formula  symmetry  method  valence-band separation E_v1 − E_v2 [eV]
Rb2NbSBr5  I4mm  r2SCAN+rVV10  0.00
BaTh(PO4)2  C2/c  r2SCAN  0.00